We ran rev-vdW-DF2 on CrSSe (P3m1) and found that its atomic volume is 18.3 Å³ per atom.